rhombohedral Sb2SeTe2 in R3m, #160, two-dimensional structure, 2-layer-thick film; PBE+D3 (remark: doubtful); E_vac − E_CBM: 4.05 eV